First-principles data

Q: What does r²SCAN give for GdTa4O12 (space group Pm)?
A: The sizes of spin moments (with spin-orbit coupling, Gd) is 6.84 μB and the net spin moment (with spin-orbit coupling) is 7.97 μB per formula unit.

Q: What does r²SCAN give for AlNa₃O₁₂S₃ (space group R-3)?
A: The mean electron effective mass is 0.54 electron masses.